Simulation summary

Ag1 Ba1 Ga6 [P4/mmm] by r2SCAN → magnetic moment 0.00 μB per atom
Au1 Rb1 S2 Zn1 [Cccm] by r2SCAN → magnetic moment 0.00 μB per atom
Ge2 Y1 [Cmmm] by PBEsol → magnetic moment 0.00 μB per atom
Ca1 O5 Si2 [Pbam] by r2SCAN → magnetic moment 0.00 μB per atom
Ag1 Rh1 Te4 [P2/m] by r2SCAN → magnetic moment 0.00 μB per atom
Mo2 Re1 V1 [Immm] by r2SCAN → magnetic moment 0.00 μB per atom
Sc6WO12 [R-3] by HSE06 → magnetic moment 0.00 μB per atom
Be1 Cd4 Te5 [Imm2] by r2SCAN+rVV10 → magnetic moment 0.00 μB per atom
Pd5InP [P4/mmm] by r2SCAN → magnetic moment 0.00 μB per atom
Fe1 Ga2 Se4 [P-3m1] by r2SCAN+rVV10 (remark: the magnetic order is undecided) → magnetic moment 0.00 μB per atom
wolframite-type gallium tantalate [P2/c] by r2SCAN+U → magnetic moment 0.00 μB per atom
O1 Sc3 Sn1 [P4/mbm] by r2SCAN → magnetic moment 0.00 μB per atom